Simulation summary

a Rh$_{2}$AgSi(110) slab [P4/mmm] (thickness t = 4.0 Å) was studied in r2SCAN, where its γ$_{surf}$ equals 1.69 J/m².
Within WC, the (0001) surface of Ni3Ge2 [R-3m] (18.3 Å film) (remark: doubtful: it includes the strain energy of another functional's geometry) is found to have a γ$_{surf}$ of 1.50 J/m².
an Ag$_{2}$HgSiS$_{3}$Te(010) slab [Cm] (thickness t = 11.9 Å) was studied in HSE06, where its γ$_{surf}$ equals 0.21 J/m².
Within HSE06, a Ga$_{6}$Sn(101) slab [P4/nbm] (thickness t = 9.4 Å) (remark: doubtful: it includes the strain energy of another functional's geometry) is found to have a γ$_{surf}$ of 0.52 J/m².
a Ti$_{5}$NbCo$_{6}$(001) slab [Immm] (thickness t = 11.7 Å) was studied in r2SCAN, where its γ$_{surf}$ equals 2.43 J/m².
The (010) surface of SrAu2SnS4 [I222] (11.4 Å film) was studied in r2SCAN, where its γ$_{surf}$ equals 0.38 J/m².
a Pt$_{3}$Cu$_{2}$In(010) slab [Cmmm] (thickness t = 6.0 Å) was studied in HSE06 (remark: doubtful: it includes the strain energy of another functional's geometry), where its γ$_{surf}$ equals 1.44 J/m².
Within r2SCAN, the (100) surface of Ti6IrCo [I4/mmm] (6.4 Å film) (remark: doubtful) is found to have a γ$_{surf}$ of 2.02 J/m².
a RhCu$_{5}$(110) slab [P4/mmm] (thickness t = 11.0 Å) was studied in r2SCAN, where its γ$_{surf}$ equals 1.86 J/m².
Within HSE06, a PdAu$_{2}$Sn$_{2}$(001) slab [C2/c] (thickness t = 13.1 Å) (remark: doubtful: it includes the strain energy of another functional's geometry) is found to have a γ$_{surf}$ of 0.81 J/m².
Within r2SCAN+rVV10, the (0001) surface of AgAl [P63/m] (9.4 Å film) (remark: doubtful: it includes the strain energy of another functional's geometry) is found to have a γ$_{surf}$ of 0.97 J/m².
Within HSE06, a Mg$_{4}$Rh$_{5}$Zn(110) slab [P4/mmm] (thickness t = 8.7 Å) (remark: doubtful: it includes the strain energy of another functional's geometry) is found to have a γ$_{surf}$ of 1.67 J/m².
a ScInCrF$_{6}$(100) slab [C2] (thickness t = 11.6 Å) was studied in r2SCAN+rVV10 (remark: doubtful: it includes the strain energy of another functional's geometry), where its γ$_{surf}$ equals 0.43 J/m².
Within LDA, the (110) surface of YAuAgIn [F-43m] (4.9 Å film) (remark: doubtful: it includes the strain energy of another functional's geometry) is found to have a γ$_{surf}$ of 1.39 J/m².
The (100) surface of SrScP [P4/nmm] (10.4 Å film) was studied in HSE06 (remark: doubtful: it includes the strain energy of another functional's geometry), where its γ$_{surf}$ equals 0.79 J/m².
The (010) surface of Cd5SSeTe3 [Cm] (8.9 Å film) was studied in PET-OMat-S (machine-learned potential), where its γ$_{surf}$ equals 0.20 J/m².